DFT results

| crystal | space group | method | remark | formation energy [eV per atom] |
|---|---|---|---|---|
| rhombohedral CuAg3 | R-3m | MS-B86bl | doubtful: it includes the strain energy of another functional's geometry | 0.06 |
| orthorhombic LiRbBr2 | Immm | MACE-MPA-0+D3(BJ) (machine-learned potential) | - | -1.90 |
| tetragonal Al3Sc2La | P4/mmm | mBEEF | doubtful: it includes the strain energy of another functional's geometry | -0.43 |
| monoclinic In2Ba3Ge4 | C2/m | PET-OMat-S (machine-learned potential) | - | -0.49 |
| hexagonal InPt2Ba | P6_3/mmc | DFT (r2SCAN) | - | -0.78 |
| orthorhombic Al3Ga3P2As4 | Pmm2 | revTPSS | - | -0.41 |
| La5TlSe2S2 | Cm | DFT (PBEsol) | - | -1.74 |
| tetragonal BiSc4Te3 | I4/mmm | DFT (PBEsol) | - | -1.07 |
| trigonal Zn7CdS6Te2 | P3m1 | DFT (PBEsol) | - | -0.64 |
| orthorhombic Ni4Pd2RuFeB4 | Amm2 | SevenNet-l3i5 (machine-learned potential) | - | -0.16 |
| TiPtS3Te | P3m1 | r2SCAN+rVV10 | doubtful: it includes the strain energy of another functional's geometry | -0.92 |
| Hf2Zr2SiC2 | Cmcm | AM05 | doubtful: it includes the strain energy of another functional's geometry | -0.84 |
| orthorhombic In4ZnBa | Cmcm | PET-OMAD-S (machine-learned potential) | - | -0.29 |
| Cd4ZrSc3Bi4 | I-42m | MACE-MPA-0 (machine-learned potential) | - | -0.30 |
| MnCoFe2Pd6Ni6 | I4mm | PET-OMat-S (machine-learned potential) | - | -0.06 |
| orthorhombic PtPu2 | Pnma | optPBE-vdW | doubtful: it includes the strain energy of another functional's geometry | -0.71 |